First-principles data

At the DFT (r2SCAN) level, Pd_Al in trigonal Co2AlSi2 [P-3m1, no. 164] (site fraction 1/6) shows a length of lattice vector a of 3.918 Å, a lattice constant c of 4.580 Å, an average distance from the dopant site to its 6 nearest neighbors of 2.437 Å and a change in cell volume per atom of 1.205 %.
At the DFT (r2SCAN) level, rhombohedral CuGeAsSe [R3m, no. 160] shows a length of lattice vector a of 3.949 Å and a lattice constant c of 19.32 Å.
According to rVV10, triclinic PtTeS4 [P-1, no. 2] has a length of lattice vector a of 3.720 Å, a lattice constant c of 6.734 Å, a calculated density of 5.572 g/cc, an average nearest-neighbor distance of 2.503 Å and a mean nearest-neighbour (NN) distance of sulfur for a coordination number of 2 of 2.525 Å.
According to DFT (r2SCAN), Cd_Hg (9-fold site) in triclinic CsHg [P-1, no. 2] (site fraction 1/16) has a length of lattice vector a of 7.304 Å, a lattice constant b of 7.600 Å, a lattice constant c of 7.699 Å, an average distance from the dopant site to its 2 nearest neighbors of 2.957 Å and a change in cell volume per atom of 0.318 %.